First-principles data

A Ga vacancy paired with a Te-for-As substitution in cubic gallium(III) arsenide (charge -1, spin 1/2, about Cs symmetry, nucleus: As with 4 Ga at 2.45 to 2.48 Å, 4.06 Å from the atom with the most spin, mean of 2 alike) was studied in r²SCAN on HSE06 geometries (remark: sensitive to the k-mesh; the isotropic part lacks core polarization; in a test radical the isotropic part was over 25% off the all-electron value), where its A_iso(⁷⁵As) equals 24.9 MHz and its axial component T of the As-75 hyperfine tensor (A∥ = a_iso + 2T) equals 18.8 MHz.